First-principles data

Calculations on a neutral tungsten vacancy in NbWSiC3 [P3m1, no. 156] (24-atom cell) with DFT-r2SCAN (remark: doubtful: the average over energy may be far from the value at the Fermi level itself, and can even change the other way) yield a density of states within about 0.4 eV of the Fermi energy of 0.395 states/eV per atom.